hexagonal MnMoIr6 (space group P-6m2, hexagonal), (1+1) SL / r2SCAN / volume 14.3 Å3/atom